At the HSE06+D3 level, Re₂SSe₂Te in P1̄, #2 shows a theoretical band gap of 1.40 eV.
According to DFT-HSE06, SnGe₆SeS₄Te₂ in Imm2, #44 has a theoretical band gap of 0.18 eV.
According to DFT-HSE06, the (001) surface of BaSiF₆ in Fm3̄m, #225 (12.8 Å thick layer) has a theoretical band gap of 8.40 eV.
According to DFT-PBEsol, CeAgPb in P6₃mc, #186 has a theoretical band gap of 0.00 eV.
At the DFT-HSE06 level, PbCdHg₂Se₄ in I4̄2m, #121 shows a theoretical band gap of 1.24 eV.
At the HISS level, the (100) surface of WVO₄ in P4̄2₁m, #113 (9.4 Å thick layer) (remark: doubtful) shows a theoretical band gap of 1.06 eV.
At the vdW-DF-cx level, the (110) surface of Y₂Ni₃ in Cmce, #64 (8.8 Å thick layer) shows a theoretical band gap of 0.00 eV.
According to GW (G0W0 from HSE06), Ag4CoIr3Te8 in R-3m (remark: doubtful: the step to a band edge, which was taken from another method's bands, may not hold here) has a theoretical band gap of 1.08 eV.